r2SCAN run on Al1 Co2 Fe2 (I4/mmm) finished: net magnetic moment = 1.62 μB/atom
r2SCAN run on C4 Nb1 Ti3 (R-3m) finished: net magnetic moment = 0.00 μB/atom
r²SCAN+rVV10 run on Cr1 Hg1 O6 Te1 (C2/c) finished: net magnetic moment = 0.00 μB/atom
HSE06 run on Zn2SnSiP4 (I-4) finished: net magnetic moment = 0.00 μB/atom